First-principles data

Q: What does HSE06 on r2SCAN geometries give for an In atom (bonded to 6 O; 3.63 Å from the defect) at an O vacancy holding one H (charge -1; as H on metal; the missing O was bonded to 1 In and 3 Ga; nearest metals Ga at 2.0 Å, Ga at 2.2 Å, Ga at 2.5 Å, In at 2.5 Å and In at 2.9 Å) in amorphous InGaZnO4 (a-InGaZnO4) (remark: such values missed their lab check, which had only other elements; a learned potential made the glass; metals trap two of the electrons, and in HSE06 such forms are almost never as stable as charge +1)?
A: The ¹¹⁵In nuclear quadrupole coupling constant (C_Q) is 238 MHz.